First-principles data

## bare Mo(110) slab, surface Mo atom (bonded to 10 Mo, and to Ge of the adsorbate; level with the adsorbate-free surface's top heavy atom) beside reacted GeCl4 (split into Ge (on Mo) and 4 × Cl (on Mo)), θ = 0.89 nm⁻²
PBEsol ΔSCF on r2SCAN+rVV10 geometries results
remark: its lab check passed, but had no case like this; other products may be lower
Mo 3d5/2 core-level binding energy relative to EF (calibrated against one experimental peak): 227.62 eV
Mo 3d5/2 binding energy shift relative to the substrate peak: -0.28 eV